Calculated properties

1. Ga2NP in P3m1, +2.4% biaxial strain in the (10-10) plane, other dimensions held: GGA-PBEsol Drude plasma energy (mean over directions) 1.883 eV, resistivity times mean free path, ρλ (mean over directions) 68.12 10⁻¹⁶ Ω m², energy relative to the unstrained cell 14.36 meV/atom, mean in-plane stress, positive in tension 5.841 GPa
2. MgPt2In in P4/mmm: GGA-PBEsol Drude plasma energy (mean over directions) 7.107 eV, Drude plasma energy (in the basal plane) 7.889 eV, Drude plasma energy (along c) 5.202 eV, resistivity times mean free path, ρλ (mean over directions) 10.73 10⁻¹⁶ Ω m², resistivity times mean free path, ρλ (in the basal plane) 8.645 10⁻¹⁶ Ω m², resistivity times mean free path, ρλ (along c) 20.72 10⁻¹⁶ Ω m²
3. hexagonal In2Mg in No. 189: r²SCAN Drude plasma energy (mean over directions) 8.544 eV, Drude plasma energy (in the basal plane) 8.618 eV, Drude plasma energy (along c) 8.394 eV, resistivity times mean free path, ρλ (mean over directions) 8.887 10⁻¹⁶ Ω m², resistivity times mean free path, ρλ (in the basal plane) 8.852 10⁻¹⁶ Ω m², resistivity times mean free path, ρλ (along c) 8.958 10⁻¹⁶ Ω m²
4. hexagonal LaGeAl in No. 187: GGA-PBEsol (remark: doubtful) Drude plasma energy (mean over directions) 1.952 eV, Drude plasma energy (in the basal plane) 2.053 eV, Drude plasma energy (along c) 1.732 eV
5. orthorhombic Al2CdBaSi in No. 44: r²SCAN (remark: doubtful) Drude plasma energy (mean over directions) 3.156 eV, resistivity times mean free path, ρλ (mean over directions) 34.57 10⁻¹⁶ Ω m²
6. rhombohedral NiZrSi4 in No. 166: r²SCAN Drude plasma energy (mean over directions) 3.287 eV, resistivity times mean free path, ρλ (mean over directions) 25.88 10⁻¹⁶ Ω m², resistivity times mean free path, ρλ (in the basal plane) 34.13 10⁻¹⁶ Ω m²
7. tetragonal Al2AgZn in No. 123: GGA-PBEsol Drude plasma energy (mean over directions) 9.901 eV, Drude plasma energy (in the basal plane) 10.27 eV, Drude plasma energy (along c) 9.110 eV, resistivity times mean free path, ρλ (mean over directions) 6.745 10⁻¹⁶ Ω m², resistivity times mean free path, ρλ (in the basal plane) 6.265 10⁻¹⁶ Ω m², resistivity times mean free path, ρλ (along c) 7.967 10⁻¹⁶ Ω m²
8. tetragonal Ni2Si in No. 129: r²SCAN Drude plasma energy (mean over directions) 3.318 eV, Drude plasma energy (in the basal plane) 3.441 eV, Drude plasma energy (along c) 3.056 eV, resistivity times mean free path, ρλ (mean over directions) 25.00 10⁻¹⁶ Ω m², resistivity times mean free path, ρλ (in the basal plane) 22.69 10⁻¹⁶ Ω m², resistivity times mean free path, ρλ (along c) 31.41 10⁻¹⁶ Ω m² [experiment: Ni2Si (Pnma): plasma energy 2.4 eV (optical)]
9. cubic V4NbZr in No. 216: GGA-PBEsol Drude plasma energy (mean over directions) 3.794 eV, resistivity times mean free path, ρλ (mean over directions) 8.298 10⁻¹⁶ Ω m², Poisson's ratio (Hill average) 0.455, longitudinal speed of sound in a polycrystal 5.280 km/s, transverse speed of sound in a polycrystal 1.511 km/s, elastic Debye temperature 206.6 K
10. orthorhombic Ta3ZrSi2 in No. 42: r²SCAN (remark: doubtful) Drude plasma energy (mean over directions) 3.898 eV
11. BaSrGa2Al2 in P4mm: r²SCAN Drude plasma energy (mean over directions) 2.467 eV, Drude plasma energy (in the basal plane) 2.964 eV, Drude plasma energy (along c) 0.825 eV, resistivity times mean free path, ρλ (mean over directions) 56.30 10⁻¹⁶ Ω m², resistivity times mean free path, ρλ (in the basal plane) 39.90 10⁻¹⁶ Ω m², resistivity times mean free path, ρλ (along c) 317.0 10⁻¹⁶ Ω m²
12. orthorhombic Al2AgBaSi in No. 44, in the BaMgAl2Si lattice: GGA-PBEsol (remark: doubtful) Drude plasma energy (mean over directions) 3.826 eV, resistivity times mean free path, ρλ (mean over directions) 23.32 10⁻¹⁶ Ω m²
13. orthorhombic Zn2Sr in No. 74, in the SrAl2 lattice: GGA-PBEsol (remark: doubtful) Drude plasma energy (mean over directions) 3.599 eV
14. rhombohedral RuLaGe2 in No. 166, in the LaNiGe2 lattice: r²SCAN (remark: doubtful) Drude plasma energy (mean over directions) 4.359 eV, Drude plasma energy (in the basal plane) 5.125 eV, Drude plasma energy (along c) 2.118 eV
15. ZrNiCu4 in F-43m: r²SCAN (remark: doubtful: two programs disagree under PBEsol) Drude plasma energy (mean over directions) 2.547 eV
16. cubic ordered In0.75Ga0.25 in No. 221: r²SCAN+D3(BJ)-ATM Drude plasma energy (mean over directions) 10.41 eV, resistivity times mean free path, ρλ (mean over directions) 7.262 10⁻¹⁶ Ω m²
17. trigonal In3TePS in No. 156: r²SCAN Drude plasma energy (mean over directions) 5.893 eV, Drude plasma energy (in the basal plane) 5.880 eV, Drude plasma energy (along c) 5.918 eV, resistivity times mean free path, ρλ (mean over directions) 15.54 10⁻¹⁶ Ω m², resistivity times mean free path, ρλ (in the basal plane) 15.56 10⁻¹⁶ Ω m², resistivity times mean free path, ρλ (along c) 15.49 10⁻¹⁶ Ω m²
18. tetragonal YSr2 in No. 139: GGA-PBEsol (remark: doubtful) Drude plasma energy (mean over directions) 2.323 eV, Drude plasma energy (in the basal plane) 2.577 eV, Drude plasma energy (along c) 1.703 eV
19. orthorhombic Li3Ba in No. 47, in the BaMg3 lattice: GGA-PBEsol Drude plasma energy (mean over directions) 3.636 eV, resistivity times mean free path, ρλ (mean over directions) 15.98 10⁻¹⁶ Ω m²
20. tetragonal ZnRhHfSc in No. 99: r²SCAN Drude plasma energy (mean over directions) 4.350 eV, Drude plasma energy (in the basal plane) 4.649 eV, Drude plasma energy (along c) 3.680 eV, resistivity times mean free path, ρλ (mean over directions) 11.97 10⁻¹⁶ Ω m², resistivity times mean free path, ρλ (in the basal plane) 10.52 10⁻¹⁶ Ω m², resistivity times mean free path, ρλ (along c) 16.48 10⁻¹⁶ Ω m²
21. hexagonal CuCaGe in No. 187: GGA-PBEsol Drude plasma energy (mean over directions) 5.055 eV, Drude plasma energy (in the basal plane) 3.898 eV, Drude plasma energy (along c) 6.803 eV, resistivity times mean free path, ρλ (mean over directions) 15.57 10⁻¹⁶ Ω m², resistivity times mean free path, ρλ (in the basal plane) 23.91 10⁻¹⁶ Ω m², resistivity times mean free path, ρλ (along c) 9.167 10⁻¹⁶ Ω m²
22. trigonal La3Te2S in No. 164, P = 2 GPa: r²SCAN (remark: doubtful: two programs disagree under PBEsol) Drude plasma energy (mean over directions) 3.809 eV, Drude plasma energy (along c) 4.119 eV
23. trigonal Zn2Cu3Sb in No. 164: GGA-PBEsol Drude plasma energy (mean over directions) 8.161 eV, Drude plasma energy (in the basal plane) 7.561 eV, Drude plasma energy (along c) 9.243 eV, resistivity times mean free path, ρλ (mean over directions) 8.263 10⁻¹⁶ Ω m², resistivity times mean free path, ρλ (in the basal plane) 9.420 10⁻¹⁶ Ω m², resistivity times mean free path, ρλ (along c) 6.634 10⁻¹⁶ Ω m²
24. tetragonal AgLaMgSi2 in No. 119: r²SCAN (remark: doubtful) Drude plasma energy (mean over directions) 3.162 eV, Drude plasma energy (in the basal plane) 3.092 eV
25. La3AuCu2 in P4/mmm, on the lattice of La3AuZn2: GGA-PBEsol Drude plasma energy (mean over directions) 5.003 eV, Drude plasma energy (in the basal plane) 5.178 eV, Drude plasma energy (along c) 4.632 eV, resistivity times mean free path, ρλ (mean over directions) 10.47 10⁻¹⁶ Ω m², resistivity times mean free path, ρλ (in the basal plane) 10.05 10⁻¹⁶ Ω m², resistivity times mean free path, ρλ (along c) 11.43 10⁻¹⁶ Ω m²
26. rhombohedral AlZn3 in No. 166: r²SCAN Drude plasma energy (mean over directions) 10.05 eV, Drude plasma energy (in the basal plane) 10.25 eV, Drude plasma energy (along c) 9.658 eV, resistivity times mean free path, ρλ (mean over directions) 7.176 10⁻¹⁶ Ω m², resistivity times mean free path, ρλ (in the basal plane) 6.920 10⁻¹⁶ Ω m², resistivity times mean free path, ρλ (along c) 7.751 10⁻¹⁶ Ω m²
27. tetragonal InIr2Ta in No. 139: GGA-PBEsol (remark: doubtful) Drude plasma energy (mean over directions) 3.091 eV, Drude plasma energy (in the basal plane) 1.970 eV, resistivity times mean free path, ρλ (mean over directions) 28.20 10⁻¹⁶ Ω m², resistivity times mean free path, ρλ (in the basal plane) 50.15 10⁻¹⁶ Ω m²
28. cubic Au3Ge in No. 221: GGA-PBEsol Drude plasma energy (mean over directions) 6.269 eV, resistivity times mean free path, ρλ (mean over directions) 11.88 10⁻¹⁶ Ω m², Poisson's ratio (Hill average) 0.472, longitudinal speed of sound in a polycrystal 3.039 km/s, transverse speed of sound in a polycrystal 0.703 km/s, elastic Debye temperature 92.38 K
29. tetragonal WMo5 in No. 123: GGA-PBEsol Drude plasma energy (mean over directions) 8.227 eV, Drude plasma energy (in the basal plane) 8.318 eV, Drude plasma energy (along c) 8.041 eV, resistivity times mean free path, ρλ (mean over directions) 6.445 10⁻¹⁶ Ω m², resistivity times mean free path, ρλ (in the basal plane) 6.378 10⁻¹⁶ Ω m², resistivity times mean free path, ρλ (along c) 6.584 10⁻¹⁶ Ω m²
30. tetragonal GaZnAl4 in No. 123: r²SCAN Drude plasma energy (mean over directions) 10.81 eV, Drude plasma energy (in the basal plane) 11.26 eV, Drude plasma energy (along c) 9.843 eV, resistivity times mean free path, ρλ (mean over directions) 6.549 10⁻¹⁶ Ω m², resistivity times mean free path, ρλ (in the basal plane) 6.090 10⁻¹⁶ Ω m², resistivity times mean free path, ρλ (along c) 7.709 10⁻¹⁶ Ω m²
31. LaRuP in P63/mmc: r²SCAN Drude plasma energy (mean over directions) 4.339 eV, Drude plasma energy (in the basal plane) 4.827 eV, Drude plasma energy (along c) 3.141 eV, resistivity times mean free path, ρλ (mean over directions) 12.89 10⁻¹⁶ Ω m², resistivity times mean free path, ρλ (in the basal plane) 11.48 10⁻¹⁶ Ω m², resistivity times mean free path, ρλ (along c) 17.11 10⁻¹⁶ Ω m²
32. monoclinic Zn2SrGe2 in No. 12: vdW-DF-cx (remark: doubtful) Drude plasma energy (mean over directions) 2.068 eV